Simulation summary

- magnesium aluminum phosphide (MgAl2P2) (P63/mmc): MS1 energy of formation -0.56 eV per atom
- Ti5Al4 intermetallic (P63/mcm): DFT-HSE06 energy of formation -0.38 eV per atom